First-principles data

vacancy on an O site with H incorporated, near the interface of Al2O3 on InAs(001) with In termination, 0.4 Å into the amorphous Al2O3 from interface 1, the upper cation-terminated (001) face of InAs against Al2O3
functional: HSE06
remark: one site in one model; the passivant doesn't stay bonded at the defect; includes a wider rearrangement of the stack; its depth differs with its charge; this method missed its lab check
E(+3/+1) − EV, with EV of InAs: 0.08 eV

H interstitial near the interface between HfO2 and In-terminated InAs(001), 1.8 Å into the InAs from interface 1, the upper cation-terminated (001) face of InAs against HfO2, bonded to 1 O at charge +1, bonded to 1 In at charge -1
functional: TASK
remark: one site in one model; a metastable level in HSE06; the same calculation in HSE06 missed its lab check
E(0/-1) − EV, with EV of InAs: 0.14 eV